Formula; Space group; Functional; Calculated smallest direct gap [eV]
Bi3Ca8SbO2; Amm2, orthorhombic; DFT-HSE06; 1.814